Simulation summary

formula, space group, method, static εr, experimental value
W2Mn2Ca3O12, "P1, triclinic", "r2SCAN+U, with HSE06's ε∞", 25.3, -
TiO2, Pbcn, HSE, 272.4, TiO2 (phase not stated): static permittivity = 85 (at 1 MHz)
AlBe2CuO4, "P-3m1, trigonal", r2SCAN+U, 8.2, -
V4MgO9, "P4/n, tetragonal", "r2SCAN+U, with HSE06's ε∞", 10.0, -
Sb2SiO5, "Cmc2_1, orthorhombic", r2SCANh, 18.4, -
CdCa3O4, "Pm-3m, cubic", r²SCAN, 15.2, -
B3O2F5, "Cc, monoclinic", r²SCAN, 3.0, -
trirutile VTa2O6, -, HSEsol, 25.9, -
Al11O15N, "P1, triclinic", r2SCANh, 8.7, -
LuYB2O6, "R-3, rhombohedral", r2SCAN0, 11.1, -
Hf2PbBaS6, "Pmn2_1, orthorhombic", HSEsol, 55.6, -
Ti5O13S, "P-1, triclinic", HSE, 29.3, -
Li4O3, "P-6m2, hexagonal", r²SCAN, 22.9, -
monoclinic NbFeO4, "P2/c, monoclinic", "r2SCAN+U, with HSE06's ε∞", 29.5, -
pyrochlore TaKO3, -, r²SCAN, 61.9, "TaKO3 (Pm-3m): static permittivity = 242 (298 K, at 200 kHz)"
W2Be3Gd2O12, "I4_1/acd, tetragonal", "r2SCAN, with HSE06's ε∞", 22.1, -